DFT results

RuSbAs [P2_1/c] by r2SCAN => hole effective mass mh* harmonically averaged over directions 0.572 m₀
CsK2Br3 [Immm] by TASK (remark: doubtful) => hole effective mass mh* harmonically averaged over directions 2.099 m₀
GaAlS3 [Cmc2_1], two-dimensional structure, 2L by PBEsol+D3 => hole effective mass mh* harmonically averaged over directions 1.711 m₀
PbRuO3 [P2_1/m] by PBEsol (remark: doubtful) => hole effective mass mh* harmonically averaged over directions 1.720 m₀
K2Mg2CuAgSe4 [P-1] by LDA (remark: doubtful) => hole effective mass mh* harmonically averaged over directions 0.786 m₀
PbSnTe2 [Amm2], sheet, 1 layer by r2SCAN+rVV10 => hole effective mass mh* harmonically averaged over directions 0.094 m₀
Sc2Se2Te [Immm] by r2SCAN => hole effective mass mh* harmonically averaged over directions 0.256 m₀
Li3NbO4 [Pmn2_1] by mBEEF (remark: doubtful) => hole effective mass mh* harmonically averaged over directions 3.390 m₀
IrGeSe [P21] by SCAN (remark: doubtful) => hole effective mass mh* harmonically averaged over directions 0.373 m₀
ordered Mg0.4Cd0.4Hg0.2Te [Imm2] by r2SCAN => hole effective mass mh* harmonically averaged over directions 0.283 m₀
HfZrTi2S8 [C2/m] by TASK => hole effective mass mh* harmonically averaged over directions 0.342 m₀
Rb2TeSeS4 [P1] by MGGAC (remark: doubtful) => hole effective mass mh* harmonically averaged over directions 2.243 m₀